Computed values

We ran LAK + Boltzmann transport with a constant relaxation time on C14 Cr2Ta (r²SCAN geometry) (remark: the same calculation in r2SCAN missed its lab check on Hall coefficients for a constant mean free path; the mean Hall coefficient's sign depends on the scattering that is assumed) and found that its ordinary Hall coefficient for B ∥ a and ω_cτ ≪ 1 at 295 K (R_H < 0 for electrons) is 0.071 ×10⁻¹⁰ m³/C, its R_H (ordinary, B → 0, B ∥ c, T = 295 K, negative if electron-like) is 4.59 ×10⁻¹⁰ m³/C and its ordinary Hall coefficient R_0 in the weak-field limit at 295 K, averaged over directions (negative for electron-like carriers) is 1.58 ×10⁻¹⁰ m³/C.
We ran DFT-HSE06 on the point defect F_i in Ge (charge-state-specific ground-state geometry) and found that its (1+/1-) CTL above the VBM is 0.15 eV, its pressure dependence of the (+1/-1) level above E_V, d(E_T − E_V)/dP is -39 meV/GPa and its pressure coefficient of the energy separation from the (+1/-1) level up to the CBM is 90 meV/GPa.
When dried amorphous SiO2 with strained, exposed Si sites, 1.4 free OH/nm² and adsorbed HCl (non-dissociative adsorption, θ = 0.69 nm⁻²) is calculated with ωB97M-V//r²SCAN+rVV10 (remark: the same calculation in r2SCAN+rVV10 missed its lab check; one small patch, and a learned potential made the glass; the surface is metastable, as it has a lower form), the ΔE_ads (negative means binding) is -0.41 eV.
We ran DFT-r2SCAN on an O atom (bonded to 3 In and 1 Ga; 3.56 Å from the defect) at an O vacancy (charge +2; the missing O was bonded to 1 In, 1 Ga and 2 Zn; nearest metals In at 2.4 Å, Zn at 2.4 Å, Ga at 2.6 Å, Zn at 3.0 Å and Zn at 3.2 Å) in a-InGaZnO4 (cooling rate 270 K/ps) (remark: such values missed their lab check; a learned potential made the glass) and found that its ¹⁷O C_Q is -2.36 MHz and its quadrupolar asymmetry is 0.58.